Simulation summary

Calculations on the (111) face of η-carbide Mo3Mn3C with r²SCAN (remark: on the Mo side of (111), with the saddle 0.31 eV below the gas) yield a kinetic barrier to dissociative adsorption of H2 gas with the r2SCAN meta-GGA of 0 eV. Calculations on the (103) face of La2O2Te (No. 139) with r²SCAN (remark: on (103), next to La and O) yield a kinetic barrier to dissociative adsorption of H2 gas with the r2SCAN meta-GGA of 0.65 eV, a dissociation barrier of adsorbed H2 (r2SCAN) of 0.74 eV, a DFT-r2SCAN transition-state energy for bond cleavage in H2 of 0.65 eV and a DFT-r2SCAN energy of side-by-side H2 dissociation products of 0.52 eV.